DFT results

ruthenium in P63/mmc, Ti-F complex (substitutional Ti and off-center substitutional F on two Ru sites), 96-site cell, d_pair = 3.44 Å, site-to-site distance 3.79 Å, 2 host neighbors in common, CN(F–Ru) = 3; r²SCAN (remark: this method missed its lab check on indium's pairs in Cu and Ag; may include binding to the vacancy beside F; the interaction reaches far, so further shells and periodic images may matter); binding energy (positive if they attract): -0.072 eV